Formula  System  Theory  Remark  Thermodynamic transition level (+1/-1) below E_C (most favorable site per charge state, only hydride configurations at q = -1) [eV]  E_C − ε(+1/-1) with each charge state at its lowest-energy site [eV]
interstitial hydrogen in amorphous InGaZnO4  number of atoms: 168, sample index: 5  HSE  a learned potential made the glass; not checked against measurements; the RPA puts such levels lower in energy  -0.72  -0.25